Computed values

Crystal	Space group	Theory	ΔHf [eV/atom]
tetragonal Zn5MgLa4	P4/mmm	DFT-r2SCAN	-0.3
Y3NiAu	C2/m	DFT-r2SCAN	-0.5
hexagonal PdCaGe	P-62m	DFT-r2SCAN	-0.7
orthorhombic GaPoCl	Pnnm	r2SCAN+rVV10	-0.8
orthorhombic UCuNaS3	Cmcm	DFT-r2SCAN	-1.4
cubic Be4B6O12S	I-43m	DFT-r2SCAN	-2.6
cubic Zn2LaCa	Fm-3m	DFT-r2SCAN	-0.3
LiTl2YbCl6	P21/c	r2SCAN+rVV10	-1.9
orthorhombic Mg3YLa	Imma	DFT-r2SCAN	-0.1
trigonal Zr3HfSb4	P3m1	DFT-r2SCAN	-0.7
orthorhombic SnIr2Y6	Immm	DFT-r2SCAN	-0.7
tetragonal MoUK2O6	I4/mmm	r2SCAN+U	-2.6